{"compound": "K3Zn2SnF9", "space_group": "P-3m1", "method": "r2SCAN", "CBM effective mass [mₑ]": 0.81}
{"compound": "ScInS3", "space_group": "#36", "method": "r2SCAN+rVV10", "In quadrupolar coupling constant C_Q (absolute value) [MHz]": 191, "highest NQR transition frequency for In [MHz]": 31.3}
{"compound": "LaPd2F11", "space_group": "#140", "method": "r2SCAN", "E_form [eV per atom]": -2.26}
{"compound": "Zr4Co7Si6", "space_group": "#229", "method": "r2SCAN", "shear modulus G [GPa]": 125, "E-modulus [GPa]": 308, "Poisson's coefficient ν": 0.23, "D_calc [g cm⁻³]": 6.89, "bulk modulus [GPa]": 189, "universal elastic anisotropy (A_U)": 0.24}
{"compound": "C6H16GeI2P2", "space_group": "#2", "method": "r2SCAN+rVV10", "density-of-states mass of conduction electrons [mₑ]": 1.5, "conduction-band effective DOS at room temperature [per cm³]": 4.5e+19, "CB1–CB2 separation [eV]": 0.25, "effective mass of a hole (m*_h) [mₑ]": 4.6, "valence band DOS mass [mₑ]": 5.6, "effective valence band density of states (300 K) [per cm³]": 3.4e+20}
{"compound": "Al(NH3)2Br3", "space_group": "#12", "method": "r2SCAN+rVV10", "hole mass along the b-axis [mₑ]": 1.5, "hole effective mass along a* [mₑ]": 1.8}
{"compound": "Rb3Sm3ZrSe8", "space_group": "#166", "method": "r2SCAN+rVV10", "E_form [eV per atom]": -1.93}
{"compound": "ZrNiIn5", "space_group": "#123", "method": "r2SCAN", "E_form [eV per atom]": -0.23}
{"compound": "Dy2Ni2Al", "space_group": "#71", "method": "r2SCAN", "mean net atomic charge of Dy from Bader analysis [e]": 1.35, "mean net atomic charge of Ni from Bader analysis [e]": -1.54, "mean net atomic charge of Al from Bader analysis [e]": 0.38}
{"compound": "ordered W5Ge0.5Si2.5", "space_group": "#97", "method": "r2SCAN", "perceptual lightness L*": 78, "a*": 3, "b* (CIELAB color)": 1, "chroma C*": 3}
{"compound": "RbAs2Se4", "space_group": "#2", "method": "r2SCAN+rVV10", "E_form [eV per atom]": -0.47}
{"compound": "Pd5SnSe", "space_group": "#123", "method": "r2SCAN", "bulk modulus K [GPa]": 141}
{"compound": "Tl2AmP2S7", "space_group": "#12", "method": "r2SCAN+rVV10", "modulus of the Am atomic spin moment with SO coupling [Bohr magnetons]": 5.71}
{"compound": "AgPb2NpO8", "space_group": "#12", "method": "r2SCAN", "magnetic moment per atom [μ_B/atom]": 0.00}
{"compound": "Ba5AgGa2", "space_group": "#140", "method": "r2SCAN", "energy width ΔE of the hyperbolic window [eV]": 0.00, "average imaginary part of the interband relative permittivity (800–2500 nm)": 27}
{"compound": "KFe(SeO4)2", "space_group": "#12", "method": "r2SCAN+U", "mean atomic volume [Å³ per atom]": 15.0}
{"compound": "SrCaN", "space_group": "#156", "method": "r2SCAN+rVV10", "calculated E_gap [eV]": 0.00}
{"compound": "Sr2AuIn2", "space_group": "Amm2", "method": "r2SCAN", "reflectance at 450 nm [%]": 44, "reflectance at 550 nm [%]": 43, "reflectance at 633 nm [%]": 56, "reflectance at 650 nm [%]": 59}
{"compound": "TlAgSbBr5", "space_group": "#15", "method": "r2SCAN+rVV10", "mean net atomic charge of Tl from Bader analysis [e]": 0.71, "mean net atomic charge of Ag from Bader analysis [e]": 0.50, "mean net atomic charge of Sb from Bader analysis [e]": 1.43, "mean net atomic charge of Br from Bader analysis [e]": -0.53}
{"compound": "CsAg2F6", "space_group": "#148", "method": "r2SCAN", "energy above the hull (EAH) [meV atom⁻¹]": 9, "crystal binding energy relative to isolated atoms [eV per atom]": 3.02, "D_calc [g cm⁻³]": 4.75}
{"compound": "Zr3RuRh2Ga3", "space_group": "P-62m", "method": "r2SCAN", "interband ε_2 at 3 eV": 22, "interband ε_2 at 5 eV": 14}
{"compound": "YCo2P2", "space_group": "#129", "method": "r2SCAN", "optical dielectric constant (real part, 633 nm)": 5.0, "Im(ε) at 633 nm": 15}
{"compound": "Rb2GeCl2F4", "space_group": "#12", "method": "r2SCAN", "E_form [eV per atom]": -2.49}
{"compound": "RbPuBr3", "space_group": "Pnma", "method": "r2SCAN+U", "modulus of the Pu atomic spin moment with SO coupling [Bohr magnetons]": 5.42, "total spin moment M_spin with spin–orbit coupling (SOC) [μB per formula unit]": 5.87}